Within r²SCAN+rVV10, NpCe2Na2S6 (C2/m, monoclinic) is found to have a modulus of the Ce atomic spin moment with SO coupling of 0.92 Bohr magnetons, a modulus of the Np atomic spin moment with SO coupling of 2.85 Bohr magnetons and a net spin moment with SOC of 4.85 μB per formula unit.